Simulation summary

A gain peak (mostly the C-H stretch of CH bonded to two C and O) in the infrared difference spectrum (after less before, reacting groups only, field normal to the surface, 20 cm-1 line width) of the step O-H* + Hf(OiPr)4 → O-Hf(OiPr)3* + iPrOH on (101)-oriented alpha-cristobalite SiO2 with 4.9 Q3 Si-OH surface sites per nm² (1.6 nm² surface cell) was studied in r²SCAN+rVV10 (remark: such values missed their lab check in r2SCAN+rVV10; the product may have lower forms), where its harmonic frequency equals 2978 cm^-1.